First-principles data

With r²SCAN+U with independent particles and r²SCAN+U's gap, at long wavelengths, we obtain for orthorhombic manganese orthovanadate (Cmce, No. 64) (gap: own, wavelength: 496, thickness: 200) an independent-particle refractive index in the long-wavelength limit of 2.38 and a long-wavelength birefringence in the independent-particle approximation of 0.010.
Calculations on ThOs4B4 (P42/n) with Boltzmann equation in r²SCAN (remark: without scattering by electrons; metallic, and in good metals electrons carry most of the heat; the lattice part leaves out scattering by electrons, so may be too high) yield a lattice thermal conductivity anisotropy ratio κ_max/κ_min at 300 K (BTE, r2SCAN) of 1.94, a smallest principal value of the lattice thermal conductivity tensor at 300 K from the Boltzmann transport equation with r²SCAN of 10.73 W/m·K and a directionally averaged lattice contribution to the thermal conductivity at 300 K (DFT, r2SCAN) of 14.1 W/m·K.
Calculations on trigonal AgAl8 (P-3m1, No. 164) (spin-orbit: if heavy) with r²SCAN with the coupling to phonons yield a linear specific heat coefficient γ_el (r2SCAN, incl. any SOC correction) of 8.24 mJ/(mol K²).
With HSE06, on the structure from r²SCAN+U, of the electrons alone, at long wavelengths, we obtain for double perovskite Ca2NiWO6 a Δn of 0.022 and a refraction index of 2.097.
Calculations on the (01-12) facet of rhombohedral Sc5Ti3N8 (R-3m, No. 166) with r2SCAN meta-GGA yield a γ_surf of 1.42 J/m^2.
With r2SCAN meta-GGA, we obtain for the (10-11) surface of C40 TaSi2 (P6422) a work function Φ of 4.66 eV. In the lab, TaSi2 (P6222) shows a work function of 4.71 eV (298 K).
With Boltzmann equation in r²SCAN, with S's mass set to 79, we obtain for Zn5Se4S (I-4) (temperature: 300, grain: 20, mass of: S, mass: 79.0) a direction-averaged κ_L (20 nm grains, 300 K, r²SCAN phonon BTE, one element's mass changed) of 4.06 W/m·K.
With r²SCAN+rVV10, we obtain for AgMg2InSe4 (I-42m) a net magnetic moment μ of 0.00 μB per atom.
With r2SCAN meta-GGA, we obtain for scheelite-type hafnium germanate a highest principal lattice thermal conductivity (LTC) at 300 K from an r2SCAN phonon BTE calculation of 13.82 W/m·K and a κ_L(isotopically pure)/κ_L(natural) − 1 (r2SCAN, 300 K) of 0.98 %.
With optB86b-vdW, we obtain for monoclinic potassium hydroxide (P21/c, No. 14) a volumetric mass density of 2.30 g cm⁻³ and a formation energy ΔE_cp relative to the most competing phases of -172 meV per atom. Experiment gives KOH (α, P21/m) a density of 2.12 g/cm³ (298 K).
Calculations on triclinic In3AsTe6 (P-1, No. 2) with r²SCAN+rVV10 yield a volumetric mass density of 5.89 g cm⁻³, a formation energy ΔE_cp relative to the most competing phases of 45 meV per atom and a cohesive energy of 2.88 eV atom⁻¹.
With r2SCAN meta-GGA, we obtain for Ba2InOsO6 (Fm-3m) a bulk modulus B_0 of 161 GPa.